Q: What does r2SCAN+rVV10 give for a (100) slab of Rb6Au2Se (No. 71)?
A: The surface energy σ is 0.2 J/m^2.

Q: What does r²SCAN give for a (11-20) slab of ZnMnSe2 (No. 160) (another cut)?
A: The surface energy σ is 0.5 J/m^2.

Q: What does r²SCAN give for the (101) surface of BaNi8As4 (I4/m) (no spin)?
A: The surface energy σ is 1.3 J/m^2.

Task: estimate the r²SCAN result for the (0001) surface of MnFeGe (P-3m1).
Answer: surface energy σ 1.2 J/m^2

Task: estimate the r²SCAN result for the (201) surface of Cd2Si2SbP3 (C2).
Answer: surface energy σ 0.7 J/m^2

Task: estimate the r²SCAN result for a (111) slab of Y3Ir (No. 62).
Answer: surface energy σ 1.1 J/m^2

Q: What does r²SCAN give for a (312) slab of MnCo2Ga4 (No. 123)?
A: The surface energy σ is 1.6 J/m^2.

Task: estimate the r²SCAN result for a (11-20) slab of MnFe3Si4 (No. 146).
Answer: surface energy σ 2.0 J/m^2

Q: What does r2SCAN+rVV10 give for a (001) slab of tetragonal PtO?
A: The surface energy σ is 1.4 J/m^2.

Task: estimate the r2SCAN+U result for a (111) slab of double perovskite Ca2NiWO6.
Answer: surface energy σ 1.2 J/m^2

Task: estimate the r²SCAN result for a (114) slab of Ti4AlSi7 (No. 119).
Answer: surface energy σ 1.8 J/m^2

Q: What does r²SCAN give for a (01-18) slab of TlCrS2 (No. 160)?
A: The surface energy σ is 0.4 J/m^2.

Task: estimate the r2SCAN+rVV10 result for a (20-1) slab of InSnF3 (No. 8) (remark: perhaps lowered by a distortion).
Answer: surface energy σ 0.4 J/m^2

Task: estimate the r²SCAN result for a (110) slab of cation-ordered wurtzite Zn3WN4.
Answer: surface energy σ 1.0 J/m^2

Q: What does r²SCAN give for the (111) surface of CaGeN (P4/nmm)?
A: The surface energy σ is 0.7 J/m^2.

Task: estimate the r²SCAN result for a (211) slab of Ti2Ge (No. 140).
Answer: surface energy σ 2.0 J/m^2

Q: What does PBEsol give for a (105) slab of BaCr2As2 (No. 139)?
A: The surface energy σ is 1.0 J/m^2.

Q: What does r²SCAN give for a (001) slab of Al5Si (No. 65)?
A: The surface energy σ is 1.0 J/m^2.

Task: estimate the r2SCAN+U result for a (110) slab of MgFeGaO4 (No. 74) (remark: may be polar).
Answer: surface energy σ 1.5 J/m^2

Q: What does r²SCAN give for the (110) surface of BeGeN2 (Pna21)?
A: The surface energy σ is 2.1 J/m^2.

Task: estimate the r²SCAN result for a (110) slab of La3AlS6 (No. 36).
Answer: surface energy σ 0.6 J/m^2

Task: estimate the r²SCAN result for a (110) slab of Mg3BN3 (No. 123).
Answer: surface energy σ 0.8 J/m^2

Task: estimate the r²SCAN result for a (110) slab of Sr5FeMo4O15 (No. 12).
Answer: surface energy σ 1.3 J/m^2

Q: What does r²SCAN give for a (110) slab of HfSn2O6 (No. 136)?
A: The surface energy σ is 1.3 J/m^2.